## Mg2K2SbP (#99)
r2SCAN+rVV10 results
m*_DOS (electrons): 0.26 m_e
effective density of states in the conduction band at 300 K: 3.4e+18 cm⁻³
spacing of the two lowest CBs: 0.29 eV
effective hole mass: 0.65 m_e
m_dh*: 3.5 m_e
VB effective density of states at 300 K: 1.6e+20 cm⁻³